Simulation summary

orthorhombic zinc germanium dinitride by DFT (PBEsol) → longest distance from Ge to its first shell of neighbours 1.870 Å
SiGe in Cm, +3% uniaxial strain along [100] by DFT (PBEsol) → longest distance from Ge to its first shell of neighbours 2.504 Å, mean transverse strain -0.570 %
SnGeSc4Te8 in C222, +2% biaxial strain in the (001) plane by DFT (PBE) → longest distance from Ge to its first shell of neighbours 3.111 Å, strain normal to the (001) plane -1.400 %
Pd5NiGe3 in Amm2 by DFT (PBEsol) → longest distance from Ge to its first shell of neighbours 2.765 Å
Si7C3Ge4 in Imm2, at 2.5 GPa by DFT (PBEsol) → longest distance from Ge to its first shell of neighbours 2.320 Å, change in volume -2.014 %
Pt4GeSi3 in Pm, -1.5% uniaxial strain along [010] by DFT (PBEsol) → longest distance from Ge to its first shell of neighbours 2.896 Å, mean transverse strain 0.589 %
Ge3Cl8 in P21/c, +0.8% uniaxial strain along [010] by rev-vdW-DF2 → longest distance from Ge to its first shell of neighbours 2.492 Å, mean transverse strain -0.194 %
SnGeSiN4 in Pm, -0.5% uniaxial strain along [100] by DFT (PBEsol) → longest distance from Ge to its first shell of neighbours 1.885 Å, mean transverse strain 0.125 %
HfNbGe4 in F222, +1.5% biaxial strain in the (001) plane by DFT (PBE) → longest distance from Ge to its first shell of neighbours 3.441 Å, strain normal to the (001) plane -0.736 %
GeSi3O8 in C2/m, -1% uniaxial strain along [001] by DFT (PBEsol) → longest distance from Ge to its first shell of neighbours 1.896 Å, mean transverse strain 0.314 %
Ge2BiSb3Te8 in Pm, +0.75% biaxial strain in the (001) plane by rev-vdW-DF2 → longest distance from Ge to its first shell of neighbours 2.885 Å, strain normal to the (001) plane -0.810 %
HfZrGe2O8 in Pmm2 by PBE+D3(BJ) → longest distance from Ge to its first shell of neighbours 1.936 Å
orthorhombic nickel monogermanide in Pnma, -1.5% uniaxial strain along [001] by DFT-LDA → longest distance from Ge to its first shell of neighbours 2.448 Å, mean transverse strain 0.489 %
ZnGeCSe in I212121, +1.5% biaxial strain in the (100) plane by DFT (PBEsol) → longest distance from Ge to its first shell of neighbours 1.967 Å, strain normal to the (100) plane -1.725 %
Y2GeO5 in C2/c, -1.6% biaxial strain in the (001) plane by DFT (PBE) → longest distance from Ge to its first shell of neighbours 1.772 Å, strain normal to the (001) plane 2.441 %
W5Ge3Si7 in Fmm2, +1.5% biaxial strain in the (001) plane by DFT (PBE) → longest distance from Ge to its first shell of neighbours 2.748 Å, strain normal to the (001) plane -0.553 %